DFT results

1. chalcopyrite silver indium disulfide (I-42d): hybrid DFT (HSE06) computed Eg 1.5 eV [observed: band gap = 1.9 eV (chalcopyrite)]
2. LiLuRhPt (F-43m): DFT (r2SCAN) ΔHf -0.8 eV/atom
3. Sr2SiSe4 (P2_1): HSEsol net spin moment 0.0 μB/atom
4. ZnVF4 (I4_1md): DFT (r2SCAN) calculated density 4.45 g/cm^3, ΔE vs. competing phases 23 meV/atom, cohesive energy per atom 4.42 eV/atom
5. RbCuBr4 (P2_1/c): r2SCAN+rVV10 net spin moment 0.0 μB/atom
6. CaOsSi (P4/nmm): DFT (r2SCAN) net spin moment 0.0 μB/atom
7. LuYF6 (P-1): DFT (r2SCAN) calculated density 6.05 g/cm^3, ΔE vs. competing phases 17 meV/atom, cohesive energy per atom 6.14 eV/atom
8. AgMnTe2 (P4/mmm): r2SCAN+rVV10 (remark: the magnetic order is undecided) net spin moment 0.0 μB/atom